[rev-vdW-DF2] SiFI₂* dissociation to SiFI* + I* on the CoSi₂(110) surface exposing both Co and Si (remark: not checked against measurements): ΔE_rxn (species adsorbed separately) = -0.18 eV
[RPBE//rev-vdW-DF2] CH₂C(CH₂)N* → CH₂C(CH)N* + H* on the Ni/Si-terminated NiSi(010) surface (lattice parameters b < a < c) (remark: not checked against measurements): ΔE_rxn (species adsorbed separately) = 0.66 eV
[r²SCAN on r²SCAN+rVV10 geometries] SiO₂ glass of ordinary density modelled by the bond-switching method, reaction Si-O + HCl → Si-Cl + H-O of one molecule with one Si-O bond, lowest-lying among such bonds considered (remark: the same calculation in r2SCAN+rVV10 missed its lab check on reaction energies; the glass is a bond-switching model): E(product) − E(empty glass) − E(free molecule) = 0.04 eV
[HSE06-D3(BJ)//r²SCAN+rVV10] Ge(111), with one H on each top Ge atom, etch step (*Ge)SiF3 + F(g) → *Ge• + SiF4(g) (F• breaking the last Si-Ge back bond, from the Si side), 1.25 nm² cell (remark: not checked against measurements; its electronic state is in doubt): ΔEr from isolated reactants to desorbed products = -3.44 eV, final-state energy before desorption, relative to the separated reactants = -3.69 eV, desorption energy (E_des) of the gas-phase product = 0.24 eV
[r²SCAN+rVV10//rev-vdW-DF2] cleavage of the ring–O bond in cyclo[C(CH₃)CH(O)CHCHCH]*, giving (MeCp)* and O*, on the (100) face of iridium (remark: not checked against measurements): ΔE_rxn (species adsorbed separately) = -0.74 eV
[rev-vdW-DF2] dissociation of adsorbed Al(CH₂CHCH₂)(C₂H₅)₂ into adsorbed Al(C₂H₅)₂ and CH₂CHCH₂ on the Al-terminated Ni₂Al₃(10-11) surface (remark: this method puts whole depositions too far uphill): ΔE_rxn (species adsorbed separately) = -0.43 eV
[rev-vdW-DF2] reaction Al(iPr-amd)(C2H5)* → Al(iPr-amd)* + C2H5* on Al/Cu-terminated η2-CuAl(001) (axes b < c < a), iPr-amd: N,N'-diisopropylacetamidinate (remark: this method puts whole depositions too far uphill): ΔE_rxn (species adsorbed separately) = 0.62 eV
[rev-vdW-DF2] reaction AlCl* + H* → Al* + HCl* on Al/Cu-terminated θ-CuAl2(101) (remark: this method puts whole depositions too far uphill): ΔE_rxn (species adsorbed separately) = 1.52 eV
[optB88-vdW//rev-vdW-DF2] reaction Zr(N(CH3)2)* → Zr(CH3NCH2)* + H* on Al-terminated D023-ZrAl3(110) (remark: this method puts whole depositions too far uphill): ΔE_rxn (species adsorbed separately) = 0.26 eV
[r²SCAN+rVV10] In₂O₃ (bixbyite), (111) surface, no adsorbates, ligand transfer O* + SOF2 → O-SOF* + F*, which hands F to a top In atom (originally bonded to 5 O), in-plane supercell area: 1.78 nm2 (remark: not checked against measurements): ΔE_rxn (separated reactants → product) = -0.92 eV
[r²SCAN+rVV10//rev-vdW-DF2] reaction of adsorbed H₂O with adsorbed Cl to give adsorbed HCl and adsorbed OH on Rh(211) pre-covered with 5.6 Cl atoms per nm², periodic surface cell of 1.07 square nanometres (remark: not checked against measurements; the slab's lower magnetic state isn't used): ΔE_rxn (species adsorbed separately) = 1.10 eV
[HSE06-D3(BJ)//r²SCAN+rVV10] otherwise clean Si(001)-(2×1) with one Ge substituent in the nearest equivalent top site unbonded to the site, reaction SiH2Cl* → SiHCl* + H* (decomposition of an adsorbed fragment; the group's H moves to a surface Si atom that is three or more bonds from its site, and its Si atom bonds to a surface Ge atom that is two bonds from its site) at the two atoms of one dimer (Si-SiH2Cl and Si-Cl), 2.36 nm² simulation cell (remark: not checked against measurements; a bare dimer is flat rather than buckled in some state; the reference surface relaxed to a lower form): ΔrE = -0.23 eV, reaction energy to the product, at the best site found = -0.80 eV
[r²SCAN+rVV10//rev-vdW-DF2] splitting of chemisorbed CHNH₂ into adsorbed CNH₂ and a hydrogen adatom on Al-terminated NiAl(100) (remark: not checked against measurements): ΔE_rxn (species adsorbed separately) = 0.51 eV
[r²SCAN+rVV10//rev-vdW-DF2] the reaction Mo(NH2)(PF3)* → Mo(NH)(PF3)* + H* on Mo/N-terminated β-Mo2N(001) (remark: this method puts whole depositions too far uphill): ΔE_rxn (species adsorbed separately) = -0.10 eV
[RPBE//rev-vdW-DF2] the reaction HCHO* → CH2* + O* on Ru(0001) precovered with 5.9 Cl per nm², 1.02 nm² cell (remark: not checked against measurements): ΔE_rxn (species adsorbed separately) = -0.82 eV
[optB88-vdW//rev-vdW-DF2] CNH₂* → CNH* + H* on Pt(111) (remark: not checked against measurements): ΔE_rxn (species adsorbed separately) = 0.65 eV